DFT results

HSE06 ΔSCF on r2SCAN+rVV10 geometries run on α-cristobalite SiO2(101) slab with single (Q3) silanols at a coverage of 4.9 nm⁻², surface O atom (bonded to H and Si, and to Sr of the adsorbate; 0.1 Å above the adsorbate-free surface's top heavy atom; one of 2 alike) beside reacted Sr(C5Me5)2 (split into C10H15Sr (on O) and C10H16 (with H from the slab, with no bond to the surface)), adsorbed at a surface density of 0.61 × 10¹⁴ per cm² (remark: its lab check passed, but had no case like this; other products may be lower) finished: O 1s BE (vs. E_vac of the adsorbate-free surface, one-point calibration to experiment) = 539.06 eV, O 1s binding energy shift relative to the substrate peak = 1.10 eV
HSE06 ΔSCF on r2SCAN+rVV10 geometries run on bare monoclinic HfO2(001), O atom (bonded to C, and to 2 Hf of the surface) of intact adsorbed CoCp(CO)2, coverage 0.95 per nm² (remark: its lab check passed, but had no case like this; the surface is metastable, as it has a lower form; a bond of the surface opens; less sure, as electrons probably drifted into a level that the hole pulls down) finished: O 1s BE (vs. E_vac of the adsorbate-free surface, one-point calibration to experiment) = 537.63 eV, O 1s binding energy shift relative to the substrate peak = 1.58 eV